Computed values

- Y8RuCu2 (C2/m): r2SCAN (remark: metallic, and in good metals electrons carry most of the heat) Pugh's ratio B/G 2.44, compressional wave velocity 4.02 km/s, transverse sound velocity 2.07 km/s, mean sound velocity vm 2.32 km/s, characteristic Debye temperature Θ 234 K, minimum lattice thermal conductivity 0.52 W m⁻¹ K⁻¹
- huntite-type YbAl3(BO3)4: r2SCAN Pugh's ratio B/G 2.49, compressional wave velocity 8.32 km/s, transverse sound velocity 4.26 km/s, mean sound velocity vm 4.77 km/s, characteristic Debye temperature Θ 685 K, minimum lattice thermal conductivity 2.2 W m⁻¹ K⁻¹
- SrCaNi4Si2 (P-6m2): r2SCAN (remark: metallic, and in good metals electrons carry most of the heat) Pugh's ratio B/G 2.18, compressional wave velocity 5.34 km/s, transverse sound velocity 2.85 km/s, mean sound velocity vm 3.18 km/s, characteristic Debye temperature Θ 365 K, minimum lattice thermal conductivity 0.91 W m⁻¹ K⁻¹
- Ba3TaP3O (Pnma): r2SCAN+rVV10 Pugh's ratio B/G 2.52, compressional wave velocity 3.80 km/s, transverse sound velocity 1.94 km/s, mean sound velocity vm 2.17 km/s, characteristic Debye temperature Θ 208 K, minimum lattice thermal conductivity 0.44 W m⁻¹ K⁻¹
- Ba2Pt4Ga3Sn (P-4m2): r2SCAN (remark: metallic, and in good metals electrons carry most of the heat) Pugh's ratio B/G 4.55, compressional wave velocity 3.38 km/s, transverse sound velocity 1.39 km/s, mean sound velocity vm 1.58 km/s, characteristic Debye temperature Θ 168 K, minimum lattice thermal conductivity 0.44 W m⁻¹ K⁻¹
- Sr4SiAs4 (P4_2/nmc): r2SCAN+rVV10 Pugh's ratio B/G 1.61, compressional wave velocity 4.47 km/s, transverse sound velocity 2.61 km/s, mean sound velocity vm 2.89 km/s, characteristic Debye temperature Θ 282 K, minimum lattice thermal conductivity 0.58 W m⁻¹ K⁻¹
- ScFe4Ga8 (I4/mmm): r2SCAN (remark: metallic, and in good metals electrons carry most of the heat) Pugh's ratio B/G 1.78, compressional wave velocity 5.04 km/s, transverse sound velocity 2.85 km/s, mean sound velocity vm 3.17 km/s, characteristic Debye temperature Θ 388 K, minimum lattice thermal conductivity 1.0 W m⁻¹ K⁻¹
- CuGaCr4Se8 (F-43m): r2SCAN Pugh's ratio B/G 2.06, compressional wave velocity 4.82 km/s, transverse sound velocity 2.61 km/s, mean sound velocity vm 2.92 km/s, characteristic Debye temperature Θ 316 K, minimum lattice thermal conductivity 0.74 W m⁻¹ K⁻¹